DFT results

Cd1 Mg2 Te4 Zn1 (space group Pmm2), neutral zinc-on-tellurium antisite (next to 2 Cd and 2 Mg), 32-atom simulation cell | hybrid DFT (HSE06) | mean outward shift of the defect site's first shell of neighbours -0.126 Å | largest shift of a host atom 0.886 Å
CaCO3-IIIb (space group P-1), neutral carbon vacancy defect (site 2 of 2), 40-atom simulation cell | DFT (r2SCAN) | mean outward shift of the defect site's first shell of neighbours -0.351 Å | largest shift of a host atom 1.064 Å
Ir3 La8 Se1 Te4 (space group R-3m), neutral lanthanum-on-iridium antisite, 32-atom simulation cell | DFT (r2SCAN) | mean outward shift of the defect site's first shell of neighbours 0.260 Å | largest shift of a host atom 0.604 Å
Ca1 In2 O6 Ti1 (space group R3), neutral indium-on-calcium antisite, 40-atom simulation cell | DFT (r2SCAN) | mean outward shift of the defect site's first shell of neighbours -0.097 Å | largest shift of a host atom 0.125 Å